Computed values

LAK on r2SCAN geometries run on amorphous InGaZnO4, Ga atom (bonded to 4 O; 2.60 Å from the defect) at interstitial H (charge -1; as a hydroxyl; nearest metals Zn at 2.2 Å, Ga at 2.4 Å, Ga at 2.6 Å, In at 2.7 Å and Ga at 3.1 Å) (remark: such values missed their lab check; a learned potential made the glass; the structure isn't a minimum in HSE06; metals trap two of the electrons, and in HSE06 such forms are almost never as stable as charge +1; includes a lasting rearrangement of the glass) finished: NQCC C_Q for Ga-71 = -10.8 MHz